| compound | space group | case | theory | remark | result |
|---|---|---|---|---|---|
| Pd4Au3Al | I4/mmm, No. 139 | - | HSE06 hybrid DFT | doubtful: it includes the strain energy of another functional's geometry | ΔHf -0.46 eV atom⁻¹ |
| ordered Ba1.5Sr0.25Ca1.25Mg | C2/m, No. 12 | - | PET-MAD-S 1.6 (machine-learned potential) | - | aggregate shear-wave velocity VS 1.854 km s⁻¹; Debye temperature (elastic) 170.4 K |
| Sc5SiSe3S | Cm | - | HSE06 hybrid DFT | - | computed band gap 0.00 eV |
| SrSnS2 | P21/m | (010) surface, 10.4 Å film | r2SCAN meta-GGA | - | electron affinity χ 3.11 eV |
| Li2RuSnO6 | Pnn2, No. 34 | - | HSE06 hybrid DFT | doubtful | computed band gap 1.07 eV |
| LuScC3N6 | R3 | - | HSE06 hybrid DFT | - | shear modulus (VRH average) 30.11 GPa; Young's modulus E in the Hill approximation 80.13 GPa; formation energy referenced to the R32 phases of Lu2C3N6 and Sc2C3N6 0.832 meV per atom; Poisson's ratio (Voigt–Reuss–Hill average) 0.331; aggregate compressional wave velocity VP 5.803 km s⁻¹; aggregate shear-wave velocity VS 2.918 km s⁻¹ |
| ScAl2CNO | R-3m | Lu substituting for Sc (next to 6 C), 1 in 6 | r2SCAN meta-GGA | - | ΔE_sub 0.45 eV |
| Sc3FeGa3Sn2 | P-62m | (10-10) surface, 12.0 Å film | DFT-LDA | - | electronic density of states near the Fermi level (within about 0.2 eV) 0.559 states/eV per atom |